First-principles data

According to DFT-HSE06, the (010) surface of CsHg2GaSe4 (space group I222) (12.4 Å film) has an electron affinity of 3.64 eV.
At the DFT-HSE06 level, orthorhombic strontium zirconate (space group Pmc2_1, #26) shows an optical transition energy (median) of 9.984 eV.
At the mTASK level, monoclinic Al4Si4TeSe3 (space group Pm, #6) shows a hole effective mass (harmonic mean over directions) of 0.543 m₀.
According to sX-LDA, the (11-20) rhombohedral GeHfO3 surface (space group R3m, #160) (d_slab = 8.6 Å) has an electron affinity of 2.66 eV.